r²SCAN+rVV10 gives Hf(NEtMe)4 adsorbed on bare Si(100), with buckled dimers (p(2×2)) (adsorbed without dissociation, 0.42/nm²) a deformation energy of the surface of 0.95 eV, a deformation energy of the adsorbate of 2.93 eV, an interaction energy of the deformed adsorbate and surface of -8.02 eV and a nonlocal dispersion term of the adsorption energy of -0.97 eV.

r²SCAN+rVV10 gives EtSH adsorbed on amorphous SiO2 with 2.1 OSiMe3 and 2.1 OH per nm² (adsorbed without dissociation, 0.69/nm²) (remark: distant slab atoms move, so it may depend on the cell's size; one small patch, and a learned potential made the glass; the surface is metastable, as it has a lower form) a deformation energy of the surface of 0.24 eV, a deformation energy of the adsorbate of 0.03 eV, an interaction energy of the deformed adsorbate and surface of -0.77 eV and a nonlocal dispersion term of the adsorption energy of -0.29 eV.

r²SCAN+rVV10 predicts that CO adsorbed on fluorinated monoclinic HfO2(-111), with 18.3 F per nm² (coverage 0.76 per nm², intact) (remark: the surface is metastable, as it has a lower form) has a deformation energy of the surface of 0.21 eV, a deformation energy of the adsorbate of 0.00 eV, an interaction energy of the deformed adsorbate and surface of -0.61 eV, a nonlocal dispersion term of the adsorption energy of -0.16 eV, a zero-point energy change on adsorption of 0.06 eV and a highest harmonic wavenumber of the adsorbate of 2254 cm-1.

r²SCAN+rVV10 predicts that BuPO3H2 adsorbed on Si0.5Ge0.5(100)-(2×1), with one H on each dimer atom (adsorbed without dissociation, 0.41/nm²) (remark: one random arrangement of the alloy; at best metastable, as a reacted form is lower in r2SCAN+rVV10) has a deformation energy of the surface of 0.03 eV, a deformation energy of the adsorbate of 0.03 eV, an interaction energy of the deformed adsorbate and surface of -0.75 eV and a nonlocal dispersion term of the adsorption energy of -0.40 eV.

r²SCAN+rVV10 predicts that MeNH2 adsorbed on amorphous Al2O3 with 7.2 OH per nm² (adsorbed without dissociation, 0.90/nm²) (remark: one small patch, and a learned potential made the glass; the surface is metastable, as it has a lower form) has a deformation energy of the surface of 0.46 eV, a deformation energy of the adsorbate of 0.02 eV, an interaction energy of the deformed adsorbate and surface of -1.92 eV and a nonlocal dispersion term of the adsorption energy of -0.20 eV.

r²SCAN+rVV10 predicts that CoCp(CO)2 adsorbed on bare bixbyite Y2O3(111) (adsorbed without dissociation, 0.52/nm²) has a deformation energy of the surface of 1.27 eV, a deformation energy of the adsorbate of 1.88 eV, an interaction energy of the deformed adsorbate and surface of -5.17 eV and a nonlocal dispersion term of the adsorption energy of -0.58 eV.

r²SCAN+rVV10 gives PH3 on the TiN(111) surface passivated by a complete layer of NH where the next N layer would be (adsorbed without dissociation, 1.08/nm²) (remark: an idealized termination) a deformation energy of the surface of 0.01 eV, a deformation energy of the adsorbate of 0.00 eV, an interaction energy of the deformed adsorbate and surface of -0.22 eV, a nonlocal dispersion term of the adsorption energy of -0.14 eV, a zero-point energy change on adsorption of 0.03 eV and a highest harmonic wavenumber of the adsorbate of 2394 cm-1.

r²SCAN+rVV10 predicts that tricarbonyl(1,3-cyclohexadiene)ruthenium adsorbed on Ru(0001), with a quarter layer of O in hcp hollows (2×2) (adsorbed without dissociation, 0.99/nm²) has a deformation energy of the surface of 0.93 eV, a deformation energy of the adsorbate of 2.54 eV, an interaction energy of the deformed adsorbate and surface of -7.28 eV and a nonlocal dispersion term of the adsorption energy of -1.19 eV.

r²SCAN+rVV10 predicts that SiH3(NMe2) adsorbed on hydroxylated monoclinic ZrO2(-111), with 4.5 bridging OH per nm² (adsorbed without dissociation, 0.75/nm²) (remark: a bond of the surface opens) has a deformation energy of the surface of 2.08 eV, a deformation energy of the adsorbate of 3.33 eV, an interaction energy of the deformed adsorbate and surface of -7.30 eV and a nonlocal dispersion term of the adsorption energy of -0.50 eV.

r²SCAN+rVV10 gives a single O atom on β-phase Si3N4(0001) with surface densities of 6.0 nm⁻² OH and 6.0 nm⁻² NH (adsorbate surface density 0.67 × 10¹⁸ m⁻²) (remark: the surface is metastable, as it has a lower form; a bond of the surface opens) a deformation energy of the surface of 2.93 eV, an interaction energy of the deformed adsorbate and surface of -5.33 eV, a nonlocal dispersion term of the adsorption energy of -0.10 eV, a zero-point energy change on adsorption of 0.11 eV and a highest harmonic wavenumber of the adsorbate of 1072 cm-1.